A surface Mo atom (bonded to 10 Mo, and to N of the adsorbate; 0.1 Å above the adsorbate-free surface's top heavy atom) beside intact adsorbed MeNH2 on uncovered (110) face of molybdenum (surface coverage 0.89 nm⁻²) was studied in r²SCAN+rVV10, where its min. Mo-Mo bond distance equals 2.73 Å, its d_max(Mo–Mo) equals 3.17 Å and its surface–adsorbate Mo–N bond length equals 2.29 Å.